{"formula": "otherwise clean Si0.5Ge0.5(001)-2×1 with its in-plane lattice constant fixed to that of Si (strain −2.0%)", "case": "reaction OH* → O* + H* (decomposition of an adsorbed fragment; the group's H moves to a surface Si atom that is two bonds from its site, and its O atom bonds to a surface Ge atom that is bonded to its site) at the two atoms of one dimer (Si-OH and Si-H), 2.36 nm² cell", "xc": "r²SCAN+rVV10", "remark": "one random arrangement of the alloy", "H-Si bond length of the newly formed bond in the product [Å]": 1.50, "O-Ge bond length of the newly formed bond in the product [Å]": 1.89}